Computed values

* LiH4IO6·H2O (space group P-1): r2SCAN+rVV10 V/N 8.8 Å^3/atom
* thallium ruthenium fluoride TlRuF6 (space group R-3m): DFT-r2SCAN V/N 16.1 Å^3/atom
* hafnium palladium antimonide HfPd5Sb (space group P4/mmm): DFT-r2SCAN V/N 17.4 Å^3/atom
* Pt3Al (space group Pm-3m): DFT-r2SCAN V/N 14.7 Å^3/atom
* Cs2ReH9 (space group P-62m): DFT-r2SCAN V/N 15.8 Å^3/atom
* RbAu2PS4 (space group I222): r2SCAN+rVV10 V/N 25.1 Å^3/atom
* calcium rhodium palladium carbide CaRh2PdC (space group P4/mmm): DFT-r2SCAN V/N 14.5 Å^3/atom
* C14H9CuN6S (space group Ama2): r2SCAN+rVV10 V/N 10.6 Å^3/atom